Simulation summary

| compound | space group | case | method | remark | result |
|---|---|---|---|---|---|
| a-InGaZnO (In:Ga:Zn = 1:1:2) | - | Zn atom (bonded to 3 O; to 4 O without the defect; 1.72 Å from the defect) (the higher in coupling of 2 such) at an O vacancy (charge 0; the missing O was bonded to 1 Ga and 3 Zn; nearest metals Ga at 1.4 Å, Zn at 1.7 Å, Zn at 1.7 Å, Zn at 2.3 Å and Zn at 3.3 Å) | HSE06 on r2SCAN geometries | such values missed their lab check; a learned potential made the glass | zinc-67 quadrupolar coupling C_Q 26.2 MHz |
| reaction in water of the H2PO4⁻ anion with the silicon nitride model compound Si(OH)F2-NHSiH3 to break the Si–N bond | - | 3 further explicit waters, etchant at 1 mol/L, associative path | PBE0-D3(BJ)/SMD//B3LYP-D4 | this method missed its lab check | ΔGRC relative to isolated reactants (T = 25 °C) -4.0 kJ/mol; ΔG_TS1 relative to the sum of the isolated reactants (Si–O bond making, T = 25 °C) 12.9 kJ/mol; Gibbs free energy at 25 °C of adduct intermediate Int1 referenced to the infinitely separated reactants 3.4 kJ/mol; ΔG‡(TS2, H transfer) measured from the separated reactants at 25 °C 16.1 kJ/mol; Gibbs free energy of the second intermediate (adduct) relative to the separated reactants at 25 °C -4.3 kJ/mol; ΔG(TS3, Si–N cleavage) vs. separated reactants at 25 °C 12.1 kJ/mol |
| a-GaZnO (Ga:Zn = 1:2) | - | Zn atom (bonded to 4 O; 3.88 Å from the defect) at interstitial H (charge -1; as a hydroxyl; nearest metals Zn at 2.4 Å, Zn at 2.4 Å, Ga at 2.5 Å, Zn at 2.9 Å and Zn at 3.1 Å) | LAK on r2SCAN geometries | such values missed their lab check; a learned potential made the glass; metals trap two of the electrons, and in HSE06 such forms are almost never as stable as charge +1; includes a lasting rearrangement of the glass | zinc-67 quadrupolar coupling C_Q -23.8 MHz |
| HBr/GaSb(110), clean surface | - | coverage 0.63 per nm², intact | r2SCAN+rVV10 | at best metastable, as a reacted form is lower in r2SCAN+rVV10 | surface deformation energy 0.02 eV; distortion energy of the adsorbate, E_dist,ads 0.00 eV; interaction energy between the deformed adsorbate and the deformed surface -0.37 eV; nonlocal correlation contribution to the adsorption energy (dispersion) -0.15 eV; ΔZPE_ads 0.03 eV; highest harmonic wavenumber of the adsorbate 2544 cm-1 |
| O vacancy near the amorphous HfO2/amorphous SiO2 interface | - | 0.8 Å into the amorphous SiO2 from interface 1 | hybrid DFT (HSE06) | one site in one model; a metastable level; this method missed its lab check | thermodynamic charge-state transition energy (+1/0) measured from the valence band top of amorphous HfO2 1.45 eV |
| isolated Ir adatom at the A step of stepped Os(0001) (square microfacet) | - | - | RPBE | - | total-energy difference, adatom at the base of the step minus adatom on the terrace -1.298 eV |
| hydroxylated monoclinic HfO2(-111), with 2.3 terminal OH and 2.3 bridging OH per nm² | - | Ti atom (bonded to 4 I, and to O of the surface) of intact adsorbed TiI4, coverage 0.76 per nm² | r2SCAN on r2SCAN+rVV10 geometries | a bond of the surface opens; less sure, as electrons probably drifted into a level that the hole pulls down | Bader atomic charge q(Ti) in the core-hole final state, hole charge counted 1.52 e; change in adsorbate Bader electron population from the ground state to the core-hole state (overestimates electron transfer) 0.42 |
| platinum dialuminide (PtAl2) | #225 | fluorite-type structure, under a constant hydrostatic pressure of 8 GPa, in tension along [100], other stresses relaxed, stress and strain counted from the hydrostatic state | DFT (r2SCAN) | - | ρv² of the slowest elastic wave at 7.5% elongation 0.7 GPa |